Simulation summary

[r²SCAN+rVV10] BPSG with an atomic ratio B:P:Si = 3:2:14 (modeled as Si28B6P4O75), reaction B-O + NH3 → B-NH2 + H-O of one molecule with one B-O bond, at one 1.37 Å bond picked as typical, with the attacked B bonded to 3 O, and the leaving O to 1 B and 1 Si at an angle of 138° to the bond, in the product (remark: the glass is a bond-switching model): B–O distance (attacked atom to leaving atom) = 2.56 Å, B–N distance (attacked atom to the molecule's N) = 1.42 Å, separation of the migrating hydrogen from the molecule-derived nitrogen = 3.37 Å, distance between the leaving O and the transferred H = 0.97 Å